When gaseous BMe2(dmp)⁺ (doublet, cation of: (3-dimethylaminopropyl)dimethylborane) is calculated with ωB97X-D3(BJ), the minimum B–C distance between central atom and ligand is 1.574 Å, the longest B–C distance from the central atom to a ligand is 2.206 Å, the R_B–N is 1.605 Å, the minimum C-B-C angle is 100 °, the largest C–B–C bond angle is 121 ° and the smallest C–B–N bond angle is 93 °.